Calculated properties

Compound	System	Functional	van der Waals gap between the facing atomic planes of layers 1 and 2 from the bottom [Å]	van der Waals gap between the facing atomic planes of layers 2 and 3 from the bottom [Å]	van der Waals gap between the facing atomic planes of layers 3 and 4 from the bottom [Å]	van der Waals gap between the facing atomic planes of layers 4 and 5 from the bottom [Å]	van der Waals gap between the facing atomic planes of layers 5 and 6 from the bottom [Å]
6L WSe2 stack with AbA BcB CaC BcB CaC BcB stacking	sites lettered from the bottom, anions in capitals	r2SCAN+rVV10	3.276	3.265	3.266	3.266	3.274